Simulation summary

| compound | symmetry | case | method | remark | result |
|---|---|---|---|---|---|
| Ag1 Ir1 La2 | R-3m | (11-20) facet, 4.2 Å thick film | vdW-DF-cx | - | γ_surf 1.2 J m⁻² |
| Ti4Ru | R-3m | (11-20) surface, 8.8 Å film | TM | doubtful: it includes the strain energy of another functional's geometry | γ_surf 2.4 J m⁻² |
| Co3 Fe2 Ge1 | P-3m1 | V(Co)^0 (next to 5 Fe and 3 Ge), cell size N_atoms = 36 | GAM | - | total spin moment m_s of the cell 62.36 μ_B; largest local spin magnetic moment μ_spin 3.049 μ_B |
| Cs1 K3 Ni1 O4 | Cm | - | HSE06 | - | density 3.477 g/cm3; mean nearest-neighbour distance 2.224 angstrom; length of lattice vector a 9.166 angstrom; lattice parameter b 6.310 angstrom; length of lattice vector c 6.443 angstrom; β angle of the conventional unit cell 107.1 deg |
| Cd1 Cr1 F6 | R-3 | Bi(Cd), 1/4 substitution | PBEsol+U | - | total spin moment m_s of the cell 9.001 μ_B; largest local spin magnetic moment μ_spin 2.487 μ_B |
| As2 Cu1 Pd7 | I4/mmm | - | PBEsol | doubtful: it relaxed to a cell whose proportions differ from the given one's by over 8% | mean density of states in a window of roughly ±0.4 eV centred on E_F 0.489 states/eV per atom |
| CoPtCu2 | I4/mmm | - | PBEsol | - | cell volume per atom 12 Å^3/atom |
| Mo2 V1 | I4/mmm | C(i)^0, cell size N_atoms = 27 | WC | - | mean density of states in a window of roughly ±0.4 eV centred on E_F 0.584 states/eV per atom |